Simulation summary

Task: estimate the r2SCAN result for BaPt (P63/mmc).
Answer: C11 74.4 GPa, C12 40.5 GPa, C13 38.4 GPa, C33 118 GPa and C44 15.9 GPa

Task: estimate the r2SCAN result for bismuth orthoborate (P21/c).
Answer: C11 128 GPa, C12 31.9 GPa, C13 44.1 GPa, C22 118 GPa, C23 52.7 GPa and C33 73.7 GPa

Q: What does r2SCAN+rVV10 give for Ba2GeNSn (P21/m)?
A: The C46 is -0.4 GPa.

Task: estimate the r2SCAN result for Ba2Bi2O5 (P21/c).
Answer: C46 -8.5 GPa

Q: What does r2SCAN+rVV10 give for InMgScTe3 (Cmcm)?
A: The C11 is 61.7 GPa, the C12 is 20.7 GPa, the C13 is 18.7 GPa, the C22 is 38.7 GPa, the C23 is 12.2 GPa and the C33 is 64.3 GPa.

Task: estimate the r2SCAN+U result for cubic rubidium manganese trichloride.
Answer: C11 62.9 GPa, C12 21.2 GPa and C44 18.1 GPa

Q: What does r2SCAN give for LiDyO2 (Pnma)?
A: The C11 is 233 GPa, the C12 is 74.4 GPa, the C13 is 95.3 GPa, the C22 is 248 GPa, the C23 is 70.8 GPa and the C33 is 208 GPa.

Task: estimate the r2SCAN+U result for cobalt orthosilicate (Fd-3m).
Answer: C11 327 GPa, C12 154 GPa and C44 92.1 GPa

Task: estimate the r2SCAN result for PaO(AsO4) (C2/c).
Answer: C44 12.9 GPa, C55 73.7 GPa, C66 24.4 GPa, C15 36.2 GPa, C25 4.7 GPa and C35 -34.5 GPa

Q: What does r2SCAN give for I6O18TiTl2 (R-3)?
A: The C11 is 67.8 GPa, the C12 is 21.4 GPa, the C13 is 10.2 GPa, the C33 is 53.4 GPa, the C44 is 18.3 GPa and the C14 is -0.8 GPa.

Task: estimate the r2SCAN result for YbO(OH) (P21/m).
Answer: C46 12.9 GPa

Task: estimate the r2SCAN result for Ba2LaO6Re (Fm-3m).
Answer: C11 239 GPa, C12 87.6 GPa and C44 28.3 GPa

Q: What does r2SCAN+U give for As2MnO8Sr (C2/m)?
A: The C44 is 56.9 GPa, the C55 is 47.3 GPa, the C66 is 48.4 GPa, the C15 is -20.0 GPa, the C25 is -19.2 GPa and the C35 is -17.0 GPa.

Q: What does r2SCAN give for Cu2Si (Immm)?
A: The C11 is 180 GPa, the C12 is 124 GPa, the C13 is 105 GPa, the C22 is 202 GPa, the C23 is 113 GPa and the C33 is 311 GPa.

Q: What does r2SCAN give for ordered Hf0.875Zr0.125O2 (P-1)?
A: The C45 is 8.8 GPa, the C46 is -14.6 GPa and the C56 is 11.1 GPa.

Task: estimate the r2SCAN result for CsGaSiO4 (P63).
Answer: C11 103 GPa, C12 46.8 GPa, C13 45.5 GPa, C33 178 GPa and C44 43.6 GPa

Task: estimate the r2SCAN result for Nb3S4 (C2/m).
Answer: C46 18.3 GPa

Q: What does r2SCAN+U give for AlMnO5Y (Pbam)?
A: The C11 is 268 GPa, the C12 is 119 GPa, the C13 is 133 GPa, the C22 is 415 GPa, the C23 is 104 GPa and the C33 is 395 GPa.

Q: What does r2SCAN give for O7SbY3 (P-1)?
A: The C44 is 82.7 GPa, the C55 is 94.5 GPa, the C66 is 88.5 GPa, the C14 is 4.4 GPa, the C15 is -2.1 GPa and the C16 is -0.2 GPa.

Q: What does r2SCAN give for InAsO4·H2O (P-1)?
A: The C45 is -0.3 GPa, the C46 is -0.4 GPa and the C56 is -1.5 GPa.

Task: estimate the r2SCAN result for orthorhombic samarium barium copper oxide.
Answer: C11 231 GPa, C12 122 GPa, C13 70.3 GPa, C22 259 GPa, C23 67.0 GPa and C33 170 GPa

Q: What does r2SCAN give for FeRhGa2 (P4/mmm)?
A: The C11 is 277 GPa, the C12 is 89.5 GPa, the C13 is 122 GPa, the C33 is 207 GPa, the C44 is 71.5 GPa and the C66 is 84.3 GPa.

Q: What does r2SCAN give for MoO6Te (R-3)?
A: The C15 is 4.1 GPa.

Q: What does r2SCAN give for ScCoAl5 (P4/mmm)?
A: The C11 is 228 GPa, the C12 is 41.7 GPa, the C13 is 54.1 GPa, the C33 is 222 GPa, the C44 is 81.0 GPa and the C66 is 71.0 GPa.

Q: What does r2SCAN give for AlSr2 (C2/m)?
A: The C44 is 16.6 GPa, the C55 is 12.3 GPa, the C66 is 6.8 GPa, the C15 is 2.5 GPa, the C25 is -1.7 GPa and the C35 is -1.5 GPa.

Task: estimate the r2SCAN result for AgBa6Pd2Rh (R3).
Answer: C15 2.2 GPa

Task: estimate the r2SCAN result for PdTa4W3 (Pmmm).
Answer: C11 381 GPa, C12 184 GPa, C13 190 GPa, C22 365 GPa, C23 181 GPa and C33 372 GPa

Q: What does r2SCAN+rVV10 give for As2Ba2Fe (Ibam)?
A: The C11 is 73.8 GPa, the C12 is 28.5 GPa, the C13 is 26.1 GPa, the C22 is 80.8 GPa, the C23 is 16.9 GPa and the C33 is 88.5 GPa.

Q: What does r2SCAN give for NiPtZnZr (I-4m2)?
A: The C11 is 178 GPa, the C12 is 147 GPa, the C13 is 163 GPa, the C33 is 237 GPa, the C44 is 71.9 GPa and the C66 is 76.5 GPa.

Task: estimate the r2SCAN result for Ca2GePd (Amm2).
Answer: C11 52.0 GPa, C12 34.5 GPa, C13 48.3 GPa, C22 61.4 GPa, C23 34.0 GPa and C33 85.4 GPa

Task: estimate the r2SCAN+rVV10 result for C10H7BF2N2O2 (P-1).
Answer: C11 21.7 GPa, C12 13.2 GPa, C13 13.1 GPa, C22 13.3 GPa, C23 11.6 GPa and C33 25.5 GPa

Task: estimate the r2SCAN result for Nb14TiV (P4/mmm).
Answer: C11 243 GPa, C12 130 GPa, C13 125 GPa, C33 245 GPa, C44 21.9 GPa and C66 27.6 GPa